Simulation summary

Compound, Space group, System, Theory, Density of states within about 0.2 eV of the Fermi level [states/eV per atom], Energy relative to the unstrained cell [meV/atom], "Uniaxial stress, positive in tension [GPa]"
GeSn₇, "P-43m, no. 215", -0.8% uniaxial deformation along [110], optB88-vdW, 0.102, 0.384, -0.434